Y2Co(SO4)2(TeO3)2 in P-1; r²SCAN+U; nearest neighbours (S–O): 1.48 Å; nearest neighbours (Te–O): 1.88 Å; nearest neighbours (Co–O): 2.06 Å; nearest neighbours (Y–O): 2.25 Å